First-principles data

When Eu2Ru5Si9 [I4/mmm] is calculated with PBE+U, the calculated band gap on the k-point mesh, which may exceed the true gap (0 if below 0.1 eV) is 0.00 eV.

When GdNi10Si2 [Immm] is calculated with PBE+U, the calculated band gap on the k-point mesh, which may exceed the true gap (0 if below 0.1 eV) is 0.00 eV.

We ran r2SCAN on Cs2MnSe2O6 [R-3m] and found that its calculated band gap on the k-point mesh, which may exceed the true gap (0 if below 0.1 eV) is 3.42 eV.

When CuF6FeSr [P-31c] is calculated with PBE+U, the calculated band gap on the k-point mesh, which may exceed the true gap (0 if below 0.1 eV) is 0.00 eV.

When BaCo4HoO7 [Cmc2_1] is calculated with r2SCAN (remark: 4f levels left out), the calculated band gap on the k-point mesh, which may exceed the true gap (0 if below 0.1 eV) is 0.00 eV.

We ran PBE on NiSb9Tb5 [P4/n] (remark: 4f levels left out) and found that its calculated band gap on the k-point mesh, which may exceed the true gap (0 if below 0.1 eV) is 0.00 eV.

When YCo12B6 [R-3m] is calculated with PBE, the calculated band gap on the k-point mesh, which may exceed the true gap (0 if below 0.1 eV) is 0.00 eV.

We ran PBE on CoFeMn2P2 [Pmc2_1] and found that its calculated band gap on the k-point mesh, which may exceed the true gap (0 if below 0.1 eV) is 0.00 eV.

We ran r2SCAN on Ba3Os2MnO9 [P3m1] and found that its calculated band gap on the k-point mesh, which may exceed the true gap (0 if below 0.1 eV) is 0.00 eV.

We ran r2SCAN on C2CoO6Sr [C2/m] and found that its calculated band gap on the k-point mesh, which may exceed the true gap (0 if below 0.1 eV) is 1.65 eV.

When YFeF6 [P42/m] is calculated with r2SCAN, the calculated band gap on the k-point mesh, which may exceed the true gap (0 if below 0.1 eV) is 2.80 eV.

When AsFO4V [C2/c] is calculated with PBE+U, the calculated band gap on the k-point mesh, which may exceed the true gap (0 if below 0.1 eV) is 1.84 eV.